vdW-DF gives MnAu (Pm-3m) ([001] axis strained by +1%, remaining dimensions unchanged) a DOS within ~0.4 eV of E<sub>F</sub> of 0.625 states/eV per atom, a maximum local spin moment of 4.214 Bohr magnetons, an energy difference ΔE with respect to the unstrained lattice of 0.653 meV atom⁻¹ and a tension-positive uniaxial stress of 1.077 GPa. In experiments on unstrained MnAu (distorted CsCl type, P4/mmm), the ordered moment is 3.5 μB (for Mn).
DFT (PBE) gives zinc-blende AlP (F-43m) an atomic volume of 20.9 Å³ per atom.